| Compound | Space group | System | Method | Remark | Result |
|---|---|---|---|---|---|
| m-zirconia | - | Os_Zr center, charge +3, spin 1/2, about C1 symmetry, nucleus: O with 1 Os at 1.94 Å and 3 Zr at 2.28 to 2.49 Å, 1.94 Å from the atom with the most spin | r2SCAN on HSE06 geometries | - | oxygen-17 quadrupole coupling constant (QCC) -6.32 MHz; site spin magnetisation (Voronoi-cell integration) 0.085 electrons |
| m-hafnium oxide | - | Mg_Hf–Ti_Hf, charge -1, spin 1/2, about C1 symmetry, nucleus: O with 2 Hf at 2.01 to 2.02 Å and 1 Mg at 2.09 Å, 2.7 Å from the atom with the most spin | r2SCAN on HSE06 geometries | this charge is never the stable one | oxygen-17 quadrupole coupling constant (QCC) 1.49 MHz; site spin magnetisation (Voronoi-cell integration) 0.071 electrons |
| alpha-Al2O3 | R-3c | Zn on Al's site next to a vacancy of O, charge 0, spin 1/2, about C1 symmetry, nucleus: O with 3 Al at 1.80 to 1.94 Å and 1 Zn at 2.17 Å, 2.17 Å from the atom with the most spin | PBEsol on HSE06 geometries | the sign means little, as η is near 1 | oxygen-17 quadrupole coupling constant (QCC) 2.53 MHz |
| hexagonal lanthanum oxide | #164 | N_O–Y_La, charge 0, spin 1/2, on the O site with 6 La at a mean 2.73 Å, about Cs symmetry, nucleus: O with 4 La at 2.36 to 2.40 Å, 3.1 Å from the atom with the most spin | r2SCAN on HSE06 geometries | - | oxygen-17 quadrupole coupling constant (QCC) -0.21 MHz; site spin magnetisation (Voronoi-cell integration) 0.011 electrons |
| rutile (titanium dioxide) | - | Ga_Ti–V_O, charge 0, spin 1/2, about C1 symmetry, nucleus: O with 3 Ti at 1.86 to 2.01 Å, 2.01 Å from the atom with the most spin | HSE | the defect's images may have set the spin's place; the sign means little, as η is near 1 | oxygen-17 quadrupole coupling constant (QCC) -1.24 MHz; EFG asymmetry (V_xx − V_yy)/V_zz 0.97 |
| ordered Hf0.5Zr0.5O2 | #7 | C_O–La_Zr, polar orthorhombic phase, Hf and Zr in alternate (001) planes, charge 0, spin 1/2, on the O site with 1 Hf and 2 Zr at a mean 2.11 Å, about C1 symmetry, nucleus: O with 1 C at 1.44 Å, 2 Hf at 2.28 to 2.37 Å and 2 Zr at 2.37 to 2.38 Å, 1.44 Å from the atom with the most spin | r2SCAN on HSE06 geometries | - | oxygen-17 quadrupole coupling constant (QCC) -6.96 MHz; site spin magnetisation (Voronoi-cell integration) 0.093 electrons |
| cubic yttrium oxide | #206 | Ge_Y–N_O, charge +3, spin 1/2, on the Y site with 6 O at a mean 2.28 Å, about C1 symmetry, nucleus: O with 1 N at 1.35 Å and 3 Y at 2.42 to 2.69 Å, 1.35 Å from the atom with the most spin | r2SCAN on HSE06 geometries | - | oxygen-17 quadrupole coupling constant (QCC) -11.7 MHz; site spin magnetisation (Voronoi-cell integration) 0.231 electrons |
| ZrSiO4 | I41/amd | N on O's site next to N on O's site, charge -1, spin 1/2, about C1 symmetry, nucleus: O with 1 Si at 1.63 Å and 2 Zr at 2.13 to 2.26 Å, 2.81 Å from the atom with the most spin | HSE | this charge is never the stable one; the sign means little, as η is near 1 | oxygen-17 quadrupole coupling constant (QCC) -2.67 MHz; EFG asymmetry (V_xx − V_yy)/V_zz 0.95 |
| MgO | Fm-3m | Al on Mg's site next to Sc on Mg's site, charge +1, spin 1/2, about C2v symmetry, nucleus: O with 6 Mg at 2.08 to 2.13 Å, 3.62 Å from the atom with the most spin, mean of 4 alike | r2SCAN on HSE06 geometries | - | oxygen-17 quadrupole coupling constant (QCC) -0.32 MHz; site spin magnetisation (Voronoi-cell integration) 0.005 electrons |
| α-quartz silica | #154 | Ga_Si–P_Si, charge +1, spin 1/2, about C1 symmetry, nucleus: O with 2 Si at 1.60 to 1.64 Å, 2.51 Å from the atom with the most spin | r2SCAN on HSE06 geometries | HSE06, which gave the structure, may spread the hole too far | oxygen-17 quadrupole coupling constant (QCC) -4.32 MHz; site spin magnetisation (Voronoi-cell integration) 0.101 electrons |
| monoclinic gallium oxide | - | Rh_Ga center, charge +2, spin 1, on the Ga site with 6 O at a mean 2.00 Å, about Cs symmetry, nucleus: O with 1 Rh at 1.91 Å and 2 Ga at 1.91 to 2.05 Å, 1.91 Å from the atom with the most spin, mean of 2 alike | r2SCAN on HSE06 geometries | - | oxygen-17 quadrupole coupling constant (QCC) -4.28 MHz; site spin magnetisation (Voronoi-cell integration) 0.219 electrons |
| rutile GeO2 | P42/mnm | Mn on Ge's site, charge 0, spin 3/2, about D2h symmetry, nucleus: O with 2 Ge at 1.88 Å and 1 Mn at 1.91 Å, 1.91 Å from the atom with the most spin, mean of 2 alike | r2SCAN on HSE06 geometries | - | oxygen-17 quadrupole coupling constant (QCC) 7.79 MHz; site spin magnetisation (Voronoi-cell integration) 0.014 electrons |
| bixbyite In2O3 | Ia-3 | Al on In's site next to Mg on In's site, charge 0, spin 1/2, on the In site with 6 O at a mean 2.18 Å and the In site with 6 O at a mean 2.19 Å, about C1 symmetry, nucleus: O with 1 Al at 1.93 Å, 2 In at 2.25 to 2.26 Å and 1 Mg at 2.28 Å, 2.54 Å from the atom with the most spin | r2SCAN on HSE06 geometries | a lower, rearranged state exists | oxygen-17 quadrupole coupling constant (QCC) -3.94 MHz; site spin magnetisation (Voronoi-cell integration) 0.175 electrons |
| wurtzite zinc oxide | - | S_O–V_O, charge +1, spin 1/2, about Cs symmetry, nucleus: O with 4 Zn at 1.94 to 1.99 Å, 4.73 Å from the atom with the most spin, mean of 2 alike | r2SCAN on HSE06 geometries | this charge is never the stable one | oxygen-17 quadrupole coupling constant (QCC) -0.83 MHz; site spin magnetisation (Voronoi-cell integration) 0.023 electrons |
| HfSiO4 | I41/amd | P on Si's site next to a vacancy of Hf, charge 0, spin 1/2, about C1 symmetry, nucleus: O with 1 Si at 1.70 Å and 1 Hf at 2.36 Å, with the most spin | r2SCAN on HSE06 geometries | this charge is never the stable one | oxygen-17 quadrupole coupling constant (QCC) -13.4 MHz; site spin magnetisation (Voronoi-cell integration) 0.808 electrons |
| tetragonal strontium titanate | #140 | Ag_Ti center, charge -2, spin 1/2, about Ci symmetry, nucleus: O with 1 Ti at 1.80 Å, 1 Ag at 2.15 Å and 3 Sr at 2.53 to 2.98 Å, 2.15 Å from the atom with the most spin, mean of 2 alike | r2SCAN on HSE06 geometries | some of the distortion may be the host's own | oxygen-17 quadrupole coupling constant (QCC) -1.92 MHz; site spin magnetisation (Voronoi-cell integration) 0.068 electrons |
| rutile tin dioxide | #136 | Cr_Sn center, charge +2, spin 1, about C2v symmetry, nucleus: O with 1 Cr at 1.88 Å and 2 Sn at 2.13 to 2.16 Å, 1.88 Å from the atom with the most spin, mean of 4 alike | PBEsol on HSE06 geometries | the sign means little, as η is near 1 | oxygen-17 quadrupole coupling constant (QCC) 3.71 MHz |